Calculated properties

| Compound | Symmetry | System | Method | Result |
|---|---|---|---|---|
| BaH2 | P63/mmc | - | a calculation of masses (PBEsol's bands fitted to HSE06's, with spin-orbit coupling) | avg. m$_h$* at the HSE06 level 0.34 mₑ; valence band complexity factor N$_v$*K* from HSE06 1.2; m*$_{DOS}$,h (HSE06) 0.38 mₑ; HSE06 hole effective mass along the lightest direction 0.20 mₑ; m$_h$* in the heaviest direction (HSE06) 0.55 mₑ; minimum vertical separation between the two highest valence bands near the VBM (HSE06) 1.64 eV |
| trigonal Cd$_2$CaP$_2$ | P-3m1 | - | HSE06 with spin-orbit coupling where it matters, averaged at 300 K | avg. m$_h$* at the HSE06 level 0.57 mₑ |
| tetragonal InCuGeSe$_4$ | I-4 | carriers: holes | a calculation of masses (PBEsol's bands fitted to HSE06's, with spin-orbit coupling) | avg. m$_h$* at the HSE06 level 0.80 mₑ; HSE06 hole effective mass along the lightest direction 0.77 mₑ; m$_h$* in the heaviest direction (HSE06) 0.82 mₑ; m*$_{DOS}$,h (HSE06) 0.94 mₑ; assured valence-band density of states effective mass at the HSE06 level 0.94 mₑ; valence band complexity factor N$_v$*K* from HSE06 1.3 |
| PbI2 | P63/mmc | carriers: holes | a calculation of masses (PBEsol's bands fitted to HSE06's, with spin-orbit coupling) | avg. m$_h$* at the HSE06 level 0.93 mₑ; HSE06 hole effective mass along the lightest direction 0.73 mₑ; m$_h$* in the heaviest direction (HSE06) 1.07 mₑ; m*$_{DOS}$,h (HSE06) 0.81 mₑ; assured valence-band density of states effective mass at the HSE06 level 0.81 mₑ; valence band complexity factor N$_v$*K* from HSE06 0.80 |
| LN-type SnZnO$_3$ | - | - | HSE06 with spin-orbit coupling where it matters, averaged at 300 K | avg. m$_h$* at the HSE06 level 3.44 mₑ |
| hexagonal ZrCl$_2$ | P6$_3$/mmc | - | a calculation of masses (PBEsol's bands fitted to HSE06's, with spin-orbit coupling) | avg. m$_h$* at the HSE06 level 0.63 mₑ; valence band complexity factor N$_v$*K* from HSE06 3.6; m*$_{DOS}$,h (HSE06) 1.50 mₑ; HSE06 hole effective mass along the lightest direction 0.43 mₑ; m$_h$* in the heaviest direction (HSE06) 9.57 mₑ; minimum vertical separation between the two highest valence bands near the VBM (HSE06) 0.04 eV |